Simulation summary

r2SCAN+rVV10 on rescaled r2SCAN geometries run on NiSi in Pnma, No. 62, P bound to the Si vacancy, P with 6 Ni and 2 Si neighbors, including Si vacancy formation, chemical potentials from gaseous P2 for P and the pure element for Si (remark: not checked against measurements) finished: E_sol (no ZPE) = -0.97 eV, solution energy including r2SCAN zero-point energy = -0.93 eV
PBEsol on r2SCAN geometries run on one excess Tl atom in organosilicate low-k dielectric (SiCOH) with 1/4 of bridges as CH2, defect charge +3, EF at mid-gap, mean over cells (lowest-energy site in each) (remark: not checked against measurements; the glass is a bond-switching model) finished: solution energy relative to bulk Tl = 6.26 eV, solution energy relative to a free thallium atom = 3.88 eV
PBE0-D3(BJ) on r2SCAN+rVV10 geometries run on amorphous Si4O5N2, one CO molecule, at one cell's lowest site, centred 2.69 Å from the nearest atom of the undisturbed glass, closest contact C to O 2.78 Å (remark: not checked against measurements; a learned potential made the glass; for the intact gas, which may also react with the glass) finished: insertion energy (from the gas phase, negative when bound) = -0.14 eV
RPBE on rescaled r2SCAN geometries run on TiN in Fm-3m, B trapped at a vacancy of Ti, B next to 3 N, including the vacancy's formation, B taken from B2H6 with release of H2, removed Ti referred to the pure element (remark: not checked against measurements) finished: E_sol (no ZPE) = 4.10 eV, solution energy including r2SCAN zero-point energy = 3.82 eV
DD-PBE0 on r2SCAN geometries run on interstitially incorporated Cd in amorphous SiO2, defect charge +2, EF at mid-gap, mean over cells (lowest-energy site in each) (remark: not checked against measurements; a learned potential made the glass) finished: solution energy relative to a free cadmium atom = 0.77 eV
r2SCAN+rVV10 run on amorphous HfO2, one N2 molecule, at one cell's lowest site, centred 1.96 Å from the nearest atom of the undisturbed glass, closest contact N to O 2.23 Å (remark: not checked against measurements; a learned potential made the glass; for the intact gas, which may also react with the glass) finished: insertion energy (from the gas phase, negative when bound) = 1.63 eV, ZPE correction to the solution energy = 0.10 eV
PBEsol on r2SCAN geometries run on interstitial Cu atom in amorphous hydrogenated silicon carbonitride, a-SiCN:H, containing 21 at.% H, defect charge +1, EF at mid-gap, mean over cells (lowest-energy site in each) (remark: not checked against measurements; the glass is a bond-switching model; the guest binds to a flaw of the glass in some cells; the glass settled further in some cells) finished: solution energy relative to bulk Cu = 1.02 eV, solution energy relative to a free copper atom = -3.06 eV
PBEsol on r2SCAN geometries run on interstitially incorporated Ru in amorphous TaB2, initially placed in the largest voids and relaxed, averaged over sites (remark: not checked against measurements; a learned potential made the glass) finished: solution energy relative to bulk Ru = -0.03 eV
r2SCAN+rVV10 run on P-doped amorphous SiO2 (PSG) with eight Si atoms for every P atom (simulation cell Si32P4O74), one CO molecule, min.-energy site, 1 cell, d(center–nearest atom) = 2.93 Å in pristine glass, min. contact d(C···O) = 2.82 Å (remark: not checked against measurements; the glass is a bond-switching model) finished: insertion energy (from the gas phase, negative when bound) = -0.29 eV, ZPE correction to the solution energy = 0.04 eV
DD-PBE0 on r2SCAN geometries run on extra Ca atom in ordinary-density amorphous SiO2 built by bond switching, defect charge +1, EF at mid-gap, mean over cells (lowest-energy site in each) (remark: not checked against measurements; the glass is a bond-switching model) finished: solution energy relative to a free calcium atom = -2.91 eV
r2SCAN on r2SCAN+rVV10 geometries run on amorphous hydrogenated silicon with 10 at.% hydrogen content (simulated as H12Si108), one NH3 molecule, min.-energy site, 1 cell, d(center–nearest atom) = 2.37 Å in pristine glass, min. contact d(N···Si) = 2.13 Å (remark: not checked against measurements; a learned potential made the glass) finished: insertion energy (from the gas phase, negative when bound) = 0.12 eV
r²SCAN run on ZrN in Fm-3m, Ti on Zr's site (remark: not checked against measurements) finished: solution energy of Ti relative to bulk Ti and bulk Zr = 0.40 eV
r²SCAN run on interstitial Be atom in amorphous hydrogenated silicon carbonitride, a-SiCN:H, containing 39 at.% H, charge state 0, ground-state site in each structural model, averaged over models (remark: not checked against measurements; the glass is a bond-switching model) finished: solution energy relative to bulk Be = -0.21 eV, solution energy relative to a free beryllium atom = -4.01 eV
PBE0-D3(BJ) on r2SCAN+rVV10 geometries run on porous low-k organosilicate glass (SiCOH) with two methyl groups per three Si atoms (simulated as Si27C18O45H54), one CO2 molecule, min.-energy site, 1 cell, d(center–nearest atom) = 2.5 Å in pristine glass, min. contact d(C···H) = 2.78 Å (remark: not checked against measurements; the glass is a bond-switching model) finished: insertion energy (from the gas phase, negative when bound) = -0.32 eV
rev-vdW-DF2 on r2SCAN+rVV10 geometries run on hydrogenated amorphous carbon (a-C:H) with 36% H (modelled as C96H54), one HCl molecule, at one cell's lowest site, centred 2.35 Å from the nearest atom of the undisturbed glass, closest contact H to H 2.25 Å (remark: not checked against measurements; the glass is a bond-switching model; for the intact gas, which may also react with the glass) finished: insertion energy (from the gas phase, negative when bound) = -0.25 eV
PBEsol on r2SCAN geometries run on W in Pm-3n, No. 223, Co_i (remark: not checked against measurements) finished: solution energy of Co relative to bulk Co = 4.55 eV
RPBE on r2SCAN geometries run on HfC in Fm-3m, Cu on Hf's site (remark: not checked against measurements) finished: solution energy of Cu relative to bulk Cu and bulk Hf = 6.81 eV
PBEsol on r2SCAN geometries run on interstitially incorporated Mg in amorphous TiO2, defect charge +2, EF at mid-gap, mean over cells (lowest-energy site in each) (remark: not checked against measurements; a learned potential made the glass) finished: solution energy relative to bulk Mg = -5.18 eV, solution energy relative to a free magnesium atom = -6.89 eV
r²SCAN run on CoSi2 in Fm-3m, No. 225, Pt_Co (remark: not checked against measurements) finished: solution energy of Pt relative to bulk Pt and bulk Co = -0.19 eV
rev-vdW-DF2 on r2SCAN+rVV10 geometries run on FSG (SiOF) with 7 at.% F (modeled as Si36F8O68), one Cl2 molecule, min.-energy site, 1 cell, d(center–nearest atom) = 3.38 Å in pristine glass, min. contact d(Cl···F) = 2.82 Å (remark: not checked against measurements; the glass is a bond-switching model) finished: insertion energy (from the gas phase, negative when bound) = -0.52 eV
r²SCAN run on TiSi in Pnma, B trapped at a vacancy of Ti, B next to 3 Si and 6 Ti, host Si displaced off the lattice sites, including the vacancy's formation, B taken from α-rhombohedral B, removed Ti referred to the pure element (remark: not checked against measurements) finished: E_sol (no ZPE) = 3.72 eV
PBEsol on r2SCAN geometries run on an extra K atom in amorphous Ga2O3, charge +1, Fermi level at mid-gap, mean over cells' lowest sites (remark: not checked against measurements; a learned potential made the glass) finished: solution energy relative to bulk K = -3.01 eV, solution energy relative to a free potassium atom = -3.93 eV
r²SCAN run on an extra In atom in amorphous sp²-bonded BN, charge +3, Fermi level at mid-gap, mean over cells' lowest sites (remark: not checked against measurements; the glass is a bond-switching model; the glass settled further in some cells; charge or spin leaves the guest in some cells; an electronic state is unsure) finished: solution energy relative to bulk In = 4.61 eV, solution energy relative to a free indium atom = 2.21 eV
optB86b-vdW on r2SCAN geometries run on TiC in Fm-3m, Co on Ti's site (remark: not checked against measurements) finished: solution energy of Co relative to bulk Co and bulk Ti = 4.17 eV